[HSE06] HfSiO4 (I41/amd), N on O's site next to Si on Hf's site, in its lowest form at each charge (remark: the supercell may bias an open shell's anisotropy; a charge isn't stable at this strain; not checked against measurements): strain-induced shift in formation energy for the lowest-energy defect orientation, uniaxial stress along [100], +1% strain, q = 0 = 163 meV